Computed values

RPA@r2SCAN gives B4As3N (space group P-43m) an energy of mixing from BN and BAs in the F-43m structure of 477.1 meV/atom. vdW-DF3-opt2 gives B4AsN3 (space group P-43m) an energy of mixing from BN and BAs in the F-43m structure of 672.7 meV/atom.